DFT results

* Rb₂BaZnF₆ (space group No. 123): rSCAN electron effective mass m* 0.56 m_e
* SnSiO₄ (space group No. 7): LDA electron effective mass m* 0.57 m_e
* Cs₂CuInBr₆ (space group No. 139), +1.5% equibiaxial strain in (110), other strain components zero: PBE electron effective mass m* 1.09 m_e
* In₅AlP₆ (space group No. 8), -2% uniaxial deformation along [001]: PBEsol electron effective mass m* 0.08 m_e
* Sr₂TiSnO₆ (space group No. 87), (100) in-plane biaxial strain of -1.5%: PBEsol (remark: doubtful) electron effective mass m* 0.68 m_e
* AlGa₃P₃N (space group No. 160): r2SCAN electron effective mass m* 0.22 m_e
* Li₂CdSiSe₄ (space group No. 82): GLLB-SC electron effective mass m* 0.30 m_e
* Ba8As4OH2 (space group I4/mmm): r2SCAN electron effective mass m* 0.29 m_e